Computed values

crystal; symmetry; case; theory; remark; result; experiment
Ti4CuAl3; P3m1; -; HISS+SOC; -; mean density of states in a window of roughly ±0.2 eV centred on EF 0.513 states/eV per atom; -
niobium monocarbide; P-6m2; -; OFR2; -; E_form -0.29 eV per atom; NbC (Fm-3m): formation enthalpy = -33.4 kcal/mol, or -0.724 eV/atom (298 K)
AlP; P42/mnm; +3% biaxial strain in the (100) plane; DFT-PBEsol; -; "strain energy 14.50 meV/atom; average in-plane stress (σxx + σyy)/2 (tensile > 0) 3.875 GPa"; -
SrZnAs; C2/m; -; hybrid DFT (HSE06); without LO-TO splitting; top zone-centre optical mode 192 cm⁻¹; -
barium thioaluminate; I422; -; hybrid DFT (HSE06); -; calculated band gap 4.93 eV; BaAl2S4 (cubic, Pa-3): band gap = 4.1 eV
ScIn2N3; Imm2; -; DFT-PBEsol; -; "harmonic mean of the directional hole effective masses 1.087 mₑ; G_VRH 45.75 GPa; VRH Young's modulus 123.7 GPa; isotropic Poisson ratio (VRH) 0.352; polycrystalline longitudinal sound velocity 5.866 km s⁻¹"; -
Mo2ReSSe5; Cm; biaxial ε∥ = -2.4%, (001) plane; r2SCAN+D3(BJ); -; "mean density of states in a window of roughly ±0.2 eV centred on EF 0.416 states/eV per atom; average in-plane stress (σxx + σyy)/2 (tensile > 0) -4.223 GPa"; -
InAl4SbAs4; R3m; -; DFT (r2SCAN); -; conduction-band effective mass 0.11 mₑ; -
CsCuSe; Cmcm; uniaxial strain ε = -2.4% along [100]; DFT (r2SCAN); -; "a 5.404 Å; unit-cell edge length b 15.58 Å; c lattice constant 5.178 Å; density 4.197 g cm⁻³; avg. NN distance rNN 2.737 Å; shortest center-to-vertex distance in the Se coordination polyhedron 2.268 Å"; -
Mg4TeS3; P-43m; -; DFT (r2SCAN); -; E_form -1.46 eV per atom; -
BaCa4Cd; P4/mmm; biaxial ε∥ = +1.5%, (001) plane; PET-OMAD-S (machine-learned potential); -; "strain energy 1.178 meV/atom; average in-plane stress (σxx + σyy)/2 (tensile > 0) 0.329 GPa"; -
MoIrGe; Imma; -; DFT-PBEsol; -; "mean density of states in a window of roughly ±0.2 eV centred on EF 0.568 states/eV per atom; G_VRH 81.57 GPa; VRH Young's modulus 220.7 GPa; intraband plasma frequency ωp (isotropic average) 4.237 eV; orientation-averaged ρλ product 12.99 10⁻¹⁶ Ω m²; isotropic Poisson ratio (VRH) 0.353"; -
KTaN2; I-42d; -; DFT-PBEsol; -; θD from elastic constants 283.2 K; -
B3NP2; Imm2; -; DFT (r2SCAN); -; maximum first-shell B–neighbour separation r_max 1.743 Å; -
Cs2AgTlF6; Fm-3m; -; r2SCAN+SOC; -; average volume per atom 19.2 Å^3/atom; -
GdZn2Al2; I4/mmm; -; DFT-PBEsol; without LO-TO splitting; top zone-centre optical mode 300 cm⁻¹; -
CaSiAs2; I-42d; -; AM05; -; conduction-band effective mass 0.46 mₑ; -
NaLi4NBr2; R-3m; -; DFT (LDA); -; harmonic mean of the directional hole effective masses 1.038 mₑ; -
Na2LaScSeS3; Pm; same cell size and shape as Na2YScSeS3; DFT (r2SCAN); without LO-TO splitting; top zone-centre optical mode 305 cm⁻¹; -
Ti3RuZnCd; I4/mmm; -; MACE-MPA-0 (machine-learned potential); -; bulk modulus B 121 GPa; -
MoNi; P4/mmm; -; r2SCAN+rVV10; -; "mean density of states in a window of roughly ±0.2 eV centred on EF 1.069 states/eV per atom; Fermi velocity averaged over the Fermi surface 3.950 10⁵ m/s; intraband plasma frequency ωp (isotropic average) 6.901 eV; Drude ħω_p (ab-plane component) 7.404 eV; c-axis Drude plasma frequency 5.765 eV; orientation-averaged ρλ product 5.646 10⁻¹⁶ Ω m²"; -
CdMg2Zn2STe4; Cm; -; SG4; -; average volume per atom 29.0 Å^3/atom; -
BaSrMg2SeS3; Pmm2; -; DFT (r2SCAN); -; ε(0) 16.9; -
Zr4AgGa; I422; -; hybrid DFT (HSE06); without LO-TO splitting; top zone-centre optical mode 271 cm⁻¹; -